Computed values

crystal  symmetry  case  functional  remark  migration barrier for Mg by vacancies along the easiest path, by HSE06 [eV]
MgB2O4  C2/c  ion: Mg, by: vacancy, directions: 1  a search for hops corrected in HSE06 (with a learned potential, which alone relaxed some or all structures)  here with no correction for the supercell's size  0.79